Simulation summary

## GeTcO4 [C2/m, no. 12]
r2SCAN results
bulk modulus: 240 GPa

## CuSc2TeO6 [P-1, no. 2]
r²SCAN+rVV10 results
computed band gap: 0.06 eV